{"compound": "Cd2AuAg3Ge2S4Se4", "space_group": "C2, no. 5", "method": "DFT (r2SCAN)", "average electron effective mass [m0]": 0.19}
{"compound": "C2H12Ga2N2", "space_group": "P21/c", "system": "at 2 GPa", "method": "rVV10", "remark": "doubtful", "average electron effective mass [m0]": 1.54}